| formula | system | method | remark | shortest interfacial N-Ti bond, adsorbate N to substrate Ti [Å] |
|---|---|---|---|---|
| Mo(NtBu)2(NMe2)2 adsorbed on TiN(111), with a full layer of O in the places of the next N | adsorbed without dissociation, 0.68/nm² | rev-vdW-DF2 | an idealized termination; a bond of the surface opens | 2.07 |